[PET-MAD, on structures that it relaxed and DFT didn't] FeRuGe3 [P-4c2], (112) surface (remark: on (112), with the saddle 0.66 eV below the gas): MLIP activation barrier Ea for H2 dissociation from the gas phase at MLIP-optimized geometries = 0.00 eV
[HSE06] LaScW2N6 [C2/c, No. 15]: calculated Eg^dir = 3.40 eV, calculated SOC-corrected band gap = 3.13 eV, D_calc = 7.35 g/cm3, E_compound − E_competing phases = -12 meV per atom
[r²SCAN] HfV2O7 [C2/c], interstitial He (remark: in a cell of 20 atoms): binding energy of a single interstitial He atom = -0.03 eV, lattice volume expansion due to a single helium interstitial = 1.9 Å³
[r²SCAN+rVV10] Mg4Se3S(102) surface [I-42m, No. 121]: ionization energy = 6.4 eV
[r²SCAN] Ti3Te2O12 [R-3, No. 148]: STH binding energy = 0.55 eV, depth of the hole polaron level = 1.67 eV, O-centered hole polaron level depth = 1.67 eV
[PBE0] Sr2HfSi8O20 [I422, No. 97]: calculated Eg = 7.3 eV
[r²SCAN] TaPt5Be(111) surface [P4/mmm, No. 123]: surface energy σ = 2.2 J/m^2
[r²SCAN] La2Ir [Fm-3m, No. 225]: atomic volume = 30 Å^3/atom
[GGA-PBEsol] CoPt2Al2 [I4/mmm], (107) surface, no spin: surface energy σ = 2.0 J/m^2
[r²SCAN+rVV10] Ru3GaAs2 [P2_12_12_1, No. 19]: D_calc = 9.91 g/cm3, E_compound − E_competing phases = 106 meV per atom, atomisation energy per atom = 5.11 eV/atom, density of states at the Fermi level = 0.28 per eV per atom
[r²SCAN] RhCu12Ga3 [Pmm2, No. 25]: net spin moment = 0.0 μB/atom
[r²SCAN+rVV10] CuPSe2 [P2_1/c, No. 14]: atomic volume = 22 Å^3/atom
[r²SCAN] Co4Ge(11-20) surface [R-3m, No. 166]: vacuum work function = 4.7 eV
[r²SCAN] stage-1 cesium graphite: atomic volume = 14 Å^3/atom
[r²SCAN+rVV10] NiMn3O8·4H2O [P-1, No. 2]: highest magnetic moment on any atom = 2.49 Bohr magnetons, spontaneous magnetization = 0.00 T, E(lowest non-FM order) − E(FM) = -15 meV per magnetic atom
[r²SCAN] Sc2Hf3Pt3Cu2Sn5(110) surface [C2, No. 5] (remark: may be polar): surface energy σ = 1.9 J/m^2
[r²SCAN+rVV10] Ga3SbS6 [R3, No. 146]: atomic volume = 24 Å^3/atom
[r²SCAN+rVV10] PrNiBi [F-43m], (310) surface, no spin: surface energy σ = 1.3 J/m^2
[r²SCAN+rVV10] Cs2Rb2PdTe2Cl2(110) surface [Cmmm, No. 65], alternative termination: surface energy σ = 0.3 J/m^2
[derived from HSE06, and from the study of doping limits (r²SCAN+rVV10, against HSE06's band edges)] In8Al8Se7S9 [P-1]: energy difference between the n-type and p-type doping limits = 0.82 eV
[r²SCAN] Th5Sn3 [P6_3/mcm, No. 193]: compression modulus = 77 GPa
[r²SCAN] Co3Ni2Pt [C2, No. 5]: net spin moment = 1.3 μB/atom
[r²SCAN] Fe2BeB2 [P4/mbm, No. 127]: compression modulus = 239 GPa
[r²SCAN] K4IrO5 [I4, No. 79]: D_calc = 4.09 g/cm3, E_compound − E_competing phases = 22 meV per atom, atomisation energy per atom = 3.82 eV/atom
[r²SCAN] Cd5SeS4 [I4/m, No. 87]: net spin moment = 0.0 μB/atom
[HSE06] SrB5C2N3 [Cmcm]: calculated Eg = 1.6 eV
[r²SCAN] In2GaO4(OH) [Pmn21]: E_form = -1.8 eV/atom
[r²SCAN+U] Ra3Mo2O9 [R-3m, No. 166]: shear modulus = 51 GPa, Young's modulus = 130 GPa
[r²SCAN] Mn9Cu2Al5 [P4/mmm], (001) surface: surface energy σ = 1.8 J/m^2
[r²SCAN] Li2Al2W3TeO16 [P2, No. 3]: D_calc = 6.80 g/cm3, E_compound − E_competing phases = 45 meV per atom, atomisation energy per atom = 5.74 eV/atom
[HSE06] ScTa5O14 [C2, No. 5]: calculated Eg^dir = 4.45 eV
[G0W0 from r²SCAN] CrTa2Re2O15 [P-1, No. 2]: calculated G0W0 band gap = 2.57 eV